Computed values

| Crystal | Symmetry | Case | Method | Remark | net spin magnetization integrated over the cell [μ_B] | Largest on-site spin moment [μ_B] |
|---|---|---|---|---|---|---|
| Ge₂NbO₈Y | I4̄m2, no. 119 | Bi(Ge) center (site 1 of 2), substitution level 1/6 | WC | doubtful | 0.110 | 0.018 |